DFT results

Calculations on C14H26CoO20S2 (P-1) with DFT-HSE06 yield a theoretical band gap of 3.6 eV.

Calculations on Pd6Mg2B (P4/mmm) with DFT-r2SCAN yield a ρλ figure of merit along the worst transport axis of 20.5 ×10⁻¹⁶ Ω m².

Calculations on Ga4Rh4La3 (C2/m) with DFT-r2SCAN yield a shortest Rh–Ga distance of 2.46 Å and a shortest La–Rh distance of 3.22 Å.

Calculations on Zn4Mg8Ca (I4/mmm) with DFT-r2SCAN yield a bare Drude plasma energy of 5.33 eV, a smallest eigenvalue of the unscreened plasma frequency tensor of 4.90 eV, a lowest plasmon energy of 11.36 eV, a plasmonic FOM (−Re ε/Im ε) at 633 nm of 1.2, a solar absorptance of an opaque sample of 20 % and a light transmittance τv of a 10 nm layer of 19 %.

With r²SCAN+rVV10, we obtain for AgLaPoS (R-3m) a ΔEf of -1.4 eV atom⁻¹.

Calculations on Ti3SnB (Pm-3m) with DFT-r2SCAN yield a theoretical band gap of 0.0 eV.

With DFT-HSE06, we obtain for C13H15Cl2NO (P21) a theoretical band gap of 5.2 eV.

With DFT-r2SCAN, we obtain for Hf2In (P63/mmc) a real relative permittivity (n² − k²) at 633 nm of 5.4 and an imaginary permittivity ε″ at 633 nm of 17.

Calculations on Ba8SbP4 (C2/m) with r²SCAN+rVV10 yield an average QTAIM atomic volume of Ba of 41.9 Å³, an average QTAIM atomic volume of Sb of 83.4 Å³ and an average QTAIM atomic volume of P of 48.1 Å³.

Calculations on Ni2MgBiO6 (R3) with r²SCAN+U yield an elastic shear modulus of 63.8 GPa, a modulus of elasticity in tension of 169 GPa, a transverse contraction ratio of 0.33, a crystallographic density Dx of 6.90 g/cm^3, a bulk modulus B of 161 GPa and a universal anisotropy index A^U of 0.07.

With DFT-r2SCAN, we obtain for CdPd (P4/mmm) a shortest Pd–Cd distance of 2.82 Å.

Calculations on Y4PSeS2 (P2/m) with DFT-r2SCAN yield a Fermi-level DOS projected onto Y 4d orbitals (per eV per Y atom) of 0.61, a Fermi-level DOS projected onto P 3p orbitals (per eV per P atom) of 0.068, a Fermi-level DOS projected onto Se 4p orbitals (per eV per Se atom) of 0.075 and a Fermi-level DOS projected onto S 3p orbitals (per eV per S atom) of 0.063.

With DFT-r2SCAN, we obtain for LaCuOSe (P4/nmm) an elastic shear modulus of 33.4 GPa, a modulus of elasticity in tension of 88.2 GPa, a transverse contraction ratio of 0.32, a crystallographic density Dx of 6.81 g/cm^3, a bulk modulus B of 80.5 GPa and a universal anisotropy index A^U of 0.95.

Calculations on SmCsP4O12 (P21/c) with DFT-r2SCAN yield a hole effective mass at 3 degrees from the crystallographic a direction of 14 m_e.

With DFT-r2SCAN, we obtain for IrCdF6 (R-3) a rate of change of the band gap with pressure of -22.9 meV/GPa, a theoretical derivative of the band gap with respect to ln V of 0.63 eV, a theoretical slope of the minimum direct gap vs. ln(V/V0) of 0.63 eV, a logarithmic volume derivative of the magnetic moment of 0.03 and a bulk modulus B of 27.5 GPa.

Calculations on AuPtMg (Cm) with DFT-r2SCAN yield an ε2^inter(3 eV) of 12 and an ε2^inter(5 eV) of 5.7.

With DFT-r2SCAN, we obtain for ZnCo7 (Fm-3m) an average volume per atom of 11 A^3/atom.

With r²SCAN+rVV10, we obtain for CuC32N8Cl16 (C2/m) an effective valence band density of states (300 K) of 1.7e+20 cm^-3, a VB1–VB2 splitting in the spin channel of the VBM of 0.57 eV and a splitting between the highest spin-up and highest spin-down valence states of 0.01 eV.

With DFT-r2SCAN, we obtain for Fe5Sc (F-43m) a bare Drude plasma energy of 3.67 eV, a lowest plasmon energy of 9.51 eV, a plasmonic FOM (−Re ε/Im ε) at 633 nm of 0.27, a solar absorptance of an opaque sample of 39 %, a light transmittance τv of a 10 nm layer of 22 % and an absorptive part ε2 of the interband dielectric function averaged from 800 to 2500 nm of 44.

Calculations on Cu2La2P3 (C2/m) with DFT-r2SCAN yield an absorption cross section per unit volume of a small sphere in water from 400 to 700 nm of 12 μm²/μm³ and an absorption cross section per unit volume of a small sphere in water from 700 to 1350 nm of 3.5 μm²/μm³.

Calculations on Rb2CsGe2Br7 (C2/m) with r²SCAN+rVV10 yield an energy above the hull (EAH) of 15 meV atom⁻¹, a cohesive energy of 3.08 eV atom⁻¹ and a crystallographic density Dx of 3.98 g/cm^3.

With DFT-r2SCAN, we obtain for Ga2InRh5Ca2 (P4/mbm) a ΔEf of -0.6 eV atom⁻¹.

With r²SCAN+SOC, we obtain for Sr2OClF (C2/m) an Eg (r2SCAN+SOC) of 3.65 eV.

With DFT-r2SCAN, we obtain for Zn2IrSc8 (C2/m) a theoretical band gap of 0.0 eV.